Simulation summary

interstitially incorporated Al in amorphous LaAlO3, charge state +3, E_F at midgap, averaged over the lowest-energy site of each cell
functional: HSE06 on r2SCAN geometries
remark: not checked against measurements; a learned potential made the glass
formation energy with μ_Al set to the energy of an isolated Al atom: -7.12 eV

hydrogenated amorphous silicon, with 10% H (modelled as H12Si108), one Ar atom, at one cell's lowest site, centred 2.31 Å from the nearest atom of the undisturbed glass, closest contact Ar to H 2.47 Å
functional: r2SCAN+rVV10
remark: not checked against measurements; a learned potential made the glass
solution energy E_sol (gas-phase reference, negative = bound): 0.08 eV
E_sol(with ZPE) − E_sol(without ZPE): 0.02 eV

Hf (P63/mmc, No. 194), Cu_i defect
functional: optB86b-vdW on r2SCAN geometries
remark: not checked against measurements
Cu defect formation energy (reference: elemental bulk Cu): 2.16 eV

non-crystalline SiO2, one NH3 molecule, most stable site in a single supercell, center 2.28 Å from the nearest unperturbed host atom, shortest guest–host distance d(N–Si) = 2.03 Å
functional: r2SCAN+rVV10
remark: not checked against measurements; a learned potential made the glass
solution energy E_sol (gas-phase reference, negative = bound): -0.74 eV
E_sol(with ZPE) − E_sol(without ZPE): 0.16 eV